Simulation summary

We ran r2SCAN+rVV10 on polar Pca2₁ orthorhombic HfO2 ((111) film at +1% biaxial strain, uniform polarization reversal with the polar and spacer layers swapping roles) (remark: not checked against measurements) and found that its switching barrier is 82.4 meV per formula unit, its spontaneous polarization (half the charge switched along c) is 51.6 μC/cm² and its spontaneous polarization (normal to the film) is 29.7 μC/cm².

We ran PBEsol on ZrO2 (polar orthorhombic Pca2₁) doped with Gd on 6.25% of the cation sublattice and charge-balanced by vacancies on 1.56% of O sites ((001) film at +3% biaxial strain, one quasi-random Zr30Gd2O63 cell, uniform polarization reversal through the tetragonal structure) (remark: not checked against measurements; the tetragonal structure is no minimum here, so the path may pass by others) and found that its switching barrier is 12.4 meV per formula unit, its energy of the reversed state relative to the start, with the dopants left in place is 9.5 meV per formula unit and its spontaneous polarization (half the charge switched along c) is 37.8 μC/cm².

We ran HSE06 on r2SCAN+rVV10 geometries on wurtzite AlN with In on 8.33% of the cation sites ((0001) film at -2% biaxial strain, one quasi-random Al44In4N48 cell, uniform polarization reversal through the layered hexagonal structure) (remark: not checked against measurements) and found that its switching barrier is 634.0 meV per formula unit.

When ZrO2 (polar orthorhombic Pca2₁) doped with Sr on 3.12% of the cation sublattice and charge-balanced by vacancies on 1.56% of O sites ((001) film at -1% biaxial strain, one quasi-random Zr31SrO63 cell, uniform polarization reversal with oxygen crossing the cation planes, through Pbcm) is calculated with r2SCAN+rVV10 (remark: not checked against measurements), the switching barrier is 127.9 meV per formula unit, the energy of the reversed state relative to the start, with the dopants left in place is -0.1 meV per formula unit and the spontaneous polarization (half the charge switched along c) is 63.5 μC/cm².

We ran r2SCAN+rVV10 on wurtzite AlN with Lu on 8.33% of the cation sites ((0001) film at -1% biaxial strain, one quasi-random Al44Lu4N48 cell, uniform polarization reversal through the layered hexagonal structure) (remark: not checked against measurements) and found that its switching barrier is 481.6 meV per formula unit, its energy of the reversed state relative to the start, with the dopants left in place is 0.3 meV per formula unit and its spontaneous polarization (half the charge switched along c) is 133.2 μC/cm².

We ran PBEsol on HfO2:(Y,Nb) in the polar Pca2₁ phase, on 12.5% and 12.5% of cation sites respectively (stress-free, one quasi-random Hf24Y4Nb4O64 cell, uniform polarization reversal with the polar and spacer layers swapping roles) (remark: not checked against measurements; another path to the same state is lower) and found that its switching barrier is 69.5 meV per formula unit.

We ran PBEsol on wurtzite AlN with Y on 16.7% of the cation sites ((0001) film at -2% biaxial strain, one quasi-random Al40Y8N48 cell, uniform polarization reversal through the layered hexagonal structure) (remark: not checked against measurements) and found that its switching barrier is 494.2 meV per formula unit and its energy of the reversed state relative to the start, with the dopants left in place is 6.5 meV per formula unit.

When AlN (wurtzite), Lu content 50% of cation sites (stress-free, one quasi-random Al24Lu24N48 cell, lowest unconstrained path found for polarization reversal in 48 formula units) is calculated with r2SCAN (remark: not checked against measurements), the switching barrier is 44.3 meV per formula unit.

When polar orthorhombic (Pca21) ZrO2 ((111) film at -2% biaxial strain, uniform polarization reversal through the tetragonal structure) is calculated with LDA (remark: not checked against measurements), the switching barrier is 32.2 meV per formula unit and the spontaneous polarization (half the charge switched along c) is 60.5 μC/cm².

When ZrO2 (Pca2₁) doped with Si at 6.25% of the cation sublattice (stress-free, one quasi-random Zr30Si2O64 cell, uniform polarization reversal with the polar and spacer layers swapping roles) is calculated with r2SCAN (remark: not checked against measurements), the switching barrier is 17.2 meV per formula unit, the energy of the reversed state relative to the start, with the dopants left in place is 0.0 meV per formula unit and the spontaneous polarization (half the charge switched along c) is 37.6 μC/cm².

We ran r2SCAN+rVV10 on polar orthorhombic (Pca21) Hf0.5Zr0.5O2 with S on 3.12% of the anion sites (stress-free, one quasi-random Hf16Zr16O62S2 cell, uniform polarization reversal with the polar and spacer layers swapping roles) (remark: not checked against measurements) and found that its switching barrier is 89.9 meV per formula unit, its energy of the reversed state relative to the start, with the dopants left in place is 41.7 meV per formula unit and its spontaneous polarization (half the charge switched along c) is 55.2 μC/cm².

When La-substituted wurtzite AlN (16.7% of all cation sites) with substitution limited to every second c-plane cation layer (stress-free, Al40La8N48 cell, uniform polarization reversal through the layered hexagonal structure) is calculated with LDA (remark: not checked against measurements), the switching barrier is 275.1 meV per formula unit, the energy of the reversed state relative to the start, with the dopants left in place is 0.0 meV per formula unit and the spontaneous polarization (half the charge switched along c) is 122.9 μC/cm².